intermetallic La₄Pt₂CuAg₅ (Fmm2, #42) / PET-OMat-S (machine-learned potential) (remark: doubtful: the cell and its end members may not have kept one structure) / energy of mixing from La2PtCu3 and La2PtAg3 in the Pmm2 structure: 16.88 meV/atom